{"compound": "GeNiO₃", "space_group": "R3̄, no. 148", "method": "r²SCAN+U", "heat of formation [eV per atom]": -1.66}
{"compound": "Pd₃S₄Y", "space_group": "Pm3̄n, no. 223", "method": "r2SCAN", "atomic volume [Å³/atom]": 18.6}
{"compound": "AlLiOY₂", "space_group": "P4/mmm, no. 123", "method": "r2SCAN", "net spin moment [μ_B/atom]": 0.00}
{"compound": "NaIrF5", "space_group": "C2/c", "method": "r2SCAN", "heat of formation [eV per atom]": -2.09}
{"compound": "Br₂ORb₄", "space_group": "I4/mmm, no. 139", "method": "DD-RSH-CAM with spin-orbit coupling", "computed Eg^dir − Eg (DD-RSH-CAM) [eV]": 0.00}
{"compound": "MoReTa₂", "space_group": "Fm3̄m, no. 225", "method": "r2SCAN", "incompressibility [GPa]": 272}
{"compound": "BaCa₂N₂", "space_group": "P3̄m1, no. 164", "method": "derived from diffusion Monte Carlo on cohesion (with LDA's fixed nodes) and from the RPA on formation and cohesion (on r²SCAN's orbitals)", "RPA underestimate of E_coh [eV per atom]": 0.22}
{"compound": "palmierite-type tribarium phosphate", "method": "r²SCAN+rVV10", "heat of formation [eV per atom]": -3.22, "measured": "formation enthalpy -998 kcal/mol (298 K)"}
{"compound": "N₄W₃Zr", "space_group": "Pm3̄m, no. 221", "method": "r2SCAN", "heat of formation [eV per atom]": -0.28}
{"compound": "chalcopyrite zinc silicon arsenide", "method": "r2SCAN", "theoretical density [g/cm^3]": 4.71, "signed distance to the hull of all other phases (positive above) [meV per atom]": -106, "crystal binding energy relative to isolated atoms [eV per atom]": 3.25, "measured": "density 4.7 g/cm³ (chalcopyrite)"}
{"compound": "Al₄CoLa", "space_group": "Pmma, no. 51", "method": "r²SCAN with spin-orbit coupling", "E_inv (r2SCAN, negative for inverted bands) [eV]": -2.96}
{"compound": "ordered In₀.₅Ga₀.₅As₀.₅P₀.₅ (011̄8) surface", "space_group": "R3m, no. 160", "method": "r2SCAN", "surface energy per unit area [J/m2]": 0.61}
{"compound": "CuV₂O₆ (copper metavanadate)", "space_group": "P1̄, no. 2", "method": "G0W0@HSE06", "G0W0/HSE06 lowest spin-allowed direct bandgap [eV]": 4.38, "exchange splitting of the conduction band minimum from G0W0 on top of HSE06 [eV]": 0.38, "QP energy gap Eg from HSE06-based G0W0 [eV]": 4.04, "VBM spin splitting (G0W0, HSE06 starting point) [eV]": 0.30}
{"compound": "GeLa₂Ni₂ (001) surface", "space_group": "Immm, no. 71", "system": "no spin", "method": "r2SCAN", "surface energy per unit area [J/m2]": 0.89}
{"compound": "ordered AgAlTe₁.₅S₀.₅", "space_group": "C2, no. 5", "method": "HSE06", "computed band gap Eg [eV]": 2.16}
{"compound": "μ-Fe₆Ta₇", "method": "r²SCAN+DMFT at 600 K with a fixed double counting", "share of the density of states projected onto magnetic ions at the poorer gap edge in dynamical mean-field theory (0 if there is no gap or a wide band sets it) [%]": 0.00}